compound & system & theory & remark & result \\
\hline
free-standing rock-salt (Fm-3m) MgO(110) slab with 12 cation layers & bare & r2SCAN+rVV10 & not checked against measurements & layer-averaged cation Bader charge (cation layer 1 from the surface, mean of top and bottom) 1.65 e; layer-averaged cation Bader charge (cation layer 2 from the surface, mean of top and bottom) 1.66 e; layer-averaged cation Bader charge (cation layer 3 from the surface, mean of top and bottom) 1.67 e; layer-averaged cation Bader charge (cation layer 4 from the surface, mean of top and bottom) 1.67 e; layer-averaged cation Bader charge (cation layer 5 from the surface, mean of top and bottom) 1.67 e; layer-averaged cation Bader charge (cation layer 6 from the surface, mean of top and bottom) 1.67 e \\
low-density a-InGaZnO4 (ρ = 4.75 g/cm³) & In atom (bonded to 4 O at 2.02 to 2.12 Å), defect-free, quenched sample 3 & r2SCAN with semicore states & such values missed their lab check, which had only other elements; a learned potential made the glass; the sign means little, as η is near 1 & quadrupole coupling constant C_Q of ¹¹⁵In 302 MHz \\
BH3 on Ir(211) & - & detailed balance with unit sticking on r2SCAN+rVV10//rev-vdW-DF2 & the same calculation in rev-vdW-DF2 missed its lab check on binding energies; some starts fell apart, so it may be short-lived & log10 of the thermal desorption rate constant k_des in s⁻¹ at 200 °C -13.4; log10 of the thermal desorption rate constant k_des in s⁻¹ at 300 °C -8.2; log10 of the thermal desorption rate constant k_des in s⁻¹ at 400 °C -4.6 \\
second transition state in the aqueous cleavage of the Si-O bond of SiF3-OGe(OH)3 (a cluster model of SiGe's oxide) by water (helped by H3PO4) & 3 further explicit waters, etchant at 1 mol/L, associative path; at this point: Si-O forms & B3LYP-D4/C-PCM & - & distance between the central Si and the leaving O 1.673 Å; magnitude of the unstable-mode frequency 94 cm^-1; r(Si–O, forming) 2.938 Å; attack angle relative to the bond to the leaving group 77 degrees \\